{"compound": "NiCoO3 (nickel cobalt oxide)", "space_group": "P-1", "method": "r²SCAN+U", "incompressibility [GPa]": 207}
{"compound": "Sc3MgO (scandium magnesium oxide)", "space_group": "Pm-3m", "method": "r²SCAN", "incompressibility [GPa]": 90}
{"compound": "A-site-ordered perovskite CaCu3Mn4O12", "method": "r²SCAN", "incompressibility [GPa]": 232}
{"compound": "PbGe2I6", "space_group": "P-31m", "method": "r²SCAN+rVV10", "incompressibility [GPa]": 17}